According to GGA-PBEsol, Pt₃AlNi₄ in Pmm2, #25 (remark: without LO-TO splitting) has an ω_max(Γ) of 305 cm-1. At the MACE-MPA-0 (machine-learned potential) level, cubic Laves phase YCo₂ in Fd-3m, #227 (remark: without LO-TO splitting) shows an ω_max(Γ) of 214 cm-1. At the GGA-PBEsol level, YGa₃ in Pm-3m, #221 (-2% biaxial strain in the (001) plane) (remark: without LO-TO splitting) shows an ω_max(Γ) of 226 cm-1. At the SevenNet-l3i5 (machine-learned potential) level, NaSr2Ca2B3N6 in Fmmm (remark: without LO-TO splitting) shows an ω_max(Γ) of 1750 cm-1.